Simulation summary

| crystal | case | method | result |
|---|---|---|---|
| aqueous [MoO2(C2O4)(H2O)2] complex | distorted octahedral, singlet, ligand bound by 2 carboxyl O; ligand, in any protonation state: oxalate | ωB97M-V/SMD//B3LYP-D4 with no outer waters | HOMO eigenvalue -10.414 eV; lowest unoccupied molecular orbital (LUMO) energy (state may be diffuse) -0.909 eV; implicit solvation energy -206.9 kJ/mol; μ 17.68 D |
| [Ti(NO3)(OH)(H2O)4]²⁺ in aqueous solution | pentagonal bipyramidal, singlet, ligand bound by 2 O; ligand, in any protonation state: nitrate | ωB97M-V/SMD//B3LYP-D4 with no outer waters | HOMO eigenvalue -12.340 eV; lowest unoccupied molecular orbital (LUMO) energy (state may be diffuse) -1.111 eV; implicit solvation energy -979.4 kJ/mol; molecular dipole moment referenced to the center of mass 18.66 D |
| aqueous [Fe(C6H4O2)(H2O)4] | octahedral, quintet, ligand bound by 2 phenolic O; ligand, in any protonation state: catecholate | ωB97M-V/SMD//B3LYP-D4 with no outer waters | HOMO eigenvalue -6.963 eV; lowest unoccupied molecular orbital (LUMO) energy (state may be diffuse) 0.540 eV; implicit solvation energy -261.9 kJ/mol; μ 19.39 D |
| [SiF6]²⁻(aq) | octahedral, singlet | ωB97M-V/SMD//B3LYP-D4 with no outer waters | HOMO eigenvalue -11.339 eV; lowest unoccupied molecular orbital (LUMO) energy (state may be diffuse) 1.099 eV; implicit solvation energy -881.3 kJ/mol; molecular dipole moment referenced to the center of mass 0.00 D |